DFT results

According to r2SCAN+rVV10, Ni (100) [Fm-3m] on a ZrAl3 (001) [I4/mmm] substrate has a work of interfacial separation of 4.75 J m⁻², a minimum distance across the interface d_min of 2.32 Å and a work function difference (Ni minus ZrAl3) of 0.740 eV.

According to r2SCAN+rVV10, LaZn5 (0001) [P6/mmm] on a ZrGe2 (010) [Cmcm] substrate has a work of interfacial separation of 2.52 J m⁻², a minimum distance across the interface d_min of 2.44 Å and a work function difference (LaZn5 minus ZrGe2) of 0.499 eV.

At the r2SCAN+rVV10 level, a Mg (0001) contact to 1L MoSe2 shows a work of adhesion W_adh for rigid separation of 0.433 J m⁻², a height of the monolayer above the substrate surface of 2.82 Å, a contact work function of 3.96 eV and a vacuum-level shift ΔE_vac upon sheet adsorption of 0.453 eV.

According to r2SCAN+rVV10 with HSE06 band edges, Ti3AlC (100) [Pm-3m]/Zn3P2 (001) [P4_2/nmc] (remark: this method failed a lab check: a barrier's change between two metals on one substrate) has an n-type Schottky barrier of 0.177 eV and a p-type Schottky barrier of 0.994 eV.

According to r2SCAN meta-GGA, an Os/BAs (110) Schottky contact has an energy per unit interface area of 2.00 J m⁻².

According to r2SCAN meta-GGA, PbZn8Sn3O16 (P2, no. 3) has a density of 6.79 g/cm^3, an energy relative to the most stable decomposition products of 10 meV per atom and a cohesive energy of the solid of 4.09 eV per atom.

According to r2SCAN+rVV10, V2AlC (0001) [P6_3/mmc] on a BN (0001) [P6_3/mmc] substrate (remark: this method failed a lab check: work of separation) has a work of interfacial separation of 0.931 J m⁻².

According to r2SCAN+rVV10, I4/mmm K2HgO2(101) on I4/mmm Rb2HgO2(110) has a work of interfacial separation of 0.420 J m⁻², a minimum distance across the interface d_min of 2.58 Å and an interface dipole Δ of -1.05 eV.

At the r2SCAN+rVV10 with HSE06 band edges level, RuAl (110) on top of YAlO3 (100) (orthorhombic perovskite type) shows an n-type Schottky barrier of 3.05 eV.

According to r2SCAN+rVV10 with HSE06 band edges, the Li3Sb (110) [Fm-3m]/Ca4Sb2O (001) [I4/mmm] heterojunction, lattice match 2 has a valence band discontinuity ΔE_v (positive if higher in Li3Sb) of 0.429 eV and a conduction band discontinuity ΔE_c (positive if higher in Li3Sb) of 0.0926 eV.

According to r2SCAN+rVV10 with HSE06 band edges, F-43m GaP(110) on P31c Si3N4(10-10) has a valence band discontinuity ΔE_v (positive if higher in GaP) of 1.92 eV and a conduction band discontinuity ΔE_c (positive if higher in GaP) of -2.01 eV.

At the r2SCAN+rVV10 level, CaSnO3 (100) [Pnma] on a Bi2S3 (100) [Pnma] substrate shows a work of interfacial separation of 0.792 J m⁻², a minimum distance across the interface d_min of 2.29 Å and an interface dipole Δ of 0.183 eV.

According to HSE06 with spin–orbit coupling, the Ga0.75In0.25N/Ga0.875In0.125N heterojunction on GaN(10−10) has a conduction band discontinuity ΔE_c (positive if higher in Ga0.875In0.125N) of 0.285 eV, a computed bandgap of Ga0.75In0.25N of 2.43 eV and a computed bandgap of Ga0.875In0.125N of 2.77 eV.

At the HSE06 with spin–orbit coupling level, the Ge0.5Si0.5/Si heterojunction on Si(001) shows a conduction band discontinuity ΔE_c (positive if higher in Si) of -0.180 eV, a valence band discontinuity ΔE_v (positive if higher in Ge0.5Si0.5) of 0.522 eV, a computed bandgap of Ge0.5Si0.5 of 0.781 eV and a computed bandgap of Si of 1.12 eV. When the interface of Si with Si0.5Ge0.5 is measured, the conduction band offset is 30 meV (Si0.5Ge0.5's edge is the higher, film, strained, on unstrained Si (y = 0), error 60 meV, in situ x-ray photoemission) and the valence band offset is 240 meV (Si0.5Ge0.5's edge is the higher, film, strained, on Si0.75Ge0.25 buffer, error 60 meV, in situ x-ray photoemission).

According to r2SCAN meta-GGA, TiTa2C2 (R-3m, no. 166) has a modulus of rigidity of 174 GPa and a modulus of elasticity of 427 GPa.

According to HSE06 with spin–orbit coupling, InAs/In0.5Al0.5As on InAs0.5P0.5(001) has a conduction band discontinuity ΔE_c (positive if higher in In0.5Al0.5As) of 0.656 eV, a valence band discontinuity ΔE_v (positive if higher in InAs) of 0.268 eV, a computed bandgap of InAs of 0.315 eV and a computed bandgap of In0.5Al0.5As of 1.24 eV.